Computed values

[r2SCAN+rVV10] Hf3Zr3PtLi (R3): density of states N(E) averaged over approximately EF ± 0.2 eV = 1.218 states/eV per atom
[optPBE-vdW] BaIn6Si2 (P4/mmm): density of states N(E) averaged over approximately EF ± 0.2 eV = 0.561 states/eV per atom